{"compound": "W4Mo4SeSTe14", "space_group": "P1", "method": "HSE06", "remark": "doubtful: it includes the strain energy of another functional's geometry", "enthalpy of mixing ΔH_mix from the Cm end members W2Mo2SeTe7 and W2Mo2STe7 [meV/atom]": -0.565}